| Compound | Space group | Method | Result |
|---|---|---|---|
| ThSF2 | Pmmn | r2SCAN meta-GGA | b-axis hole mass mh,b 0.36 m_0; mh* (∥ a) 0.84 m_0; hole eff. mass (c direction) 2.6 m_0 |
| LiNiAsO4 | Imma | HSE06 hybrid DFT | maximum absolute local magnetic moment on Ni (atomic-sphere integration) 1.72 Bohr magnetons |
| Ba2ScTcO6 | C2/m | r2SCAN meta-GGA | mean Bader charge on barium atoms 1.61 e; mean Bader charge on scandium atoms 2.01 e; mean Bader charge on technetium atoms 2.30 e; mean Bader charge on oxygen atoms -1.25 e |
| CaHI2 | C2/m | r2SCAN+rVV10 | n(H 1s) per atom summed over filled states 1.0; DOS-weighted average of E − E_VBM over occupied H 1s states -4.40 eV; n(I 5p) per atom summed over filled states 5.7; DOS-weighted average of E − E_VBM over occupied I 5p states -0.99 eV |
| Gd2Zr2O5Se2 | I4/mmm | r2SCAN meta-GGA | abs(CQ) for Zr 21.7 MHz; highest NQR transition frequency for Zr 6.50 MHz; electric field gradient Vzz at Se 0.24 ×10²¹ V/m²; asymmetry parameter of the electric field gradient at Se 0.05 |
| CaCu2(P2O7)2 | P-1 | r2SCAN meta-GGA | formation energy from the elements -2.03 eV per atom |
| Na2BaPu2O7 | I4/mmm | r2SCAN meta-GGA | magnetic moment 0.00 μB per atom |
| CrTcF6 | C2/m | r2SCAN+U | abs(CQ) for Tc 55.1 MHz; highest NQR transition frequency for Tc 9.17 MHz |
| PbCr3S5 | C2/m | r2SCAN meta-GGA | formation energy from the elements -0.95 eV per atom |
| Ca3Pd3Al | Cmcm | r2SCAN meta-GGA | mean Bader basin volume V_Bader of Ca 14.9 Å³; mean Bader basin volume V_Bader of Pd 32.1 Å³; mean Bader basin volume V_Bader of Al 15.5 Å³ |
| Mg4PdZn3 | P4/mmm | r2SCAN meta-GGA | Mg–Pd nearest-neighbor distance 2.73 angstrom; Mg–Zn nearest-neighbor distance 2.81 angstrom |
| CrSnO4 | P21/c | HSE06 hybrid DFT | maximum absolute local magnetic moment on Cr (atomic-sphere integration) 1.78 Bohr magnetons |